Simulation summary

Crystal & System & Method & Remark & Segregation energy from the film's middle (negative if favorable) [eV per Sc] \\
\hline
a free-standing (0001) film of 7 cation layers cut from α (corundum, R-3c) Al2O3 & indexed on a 4.8 × 4.8 × 13.0 Å cell, 2×2 cell, bare, doped with 1 Sc for Al per 78 Å² cell, dopants in the outermost cation layer & PBEsol on r2SCAN+rVV10 geometries & the same calculation in r2SCAN+rVV10 missed its lab check & -0.690 \\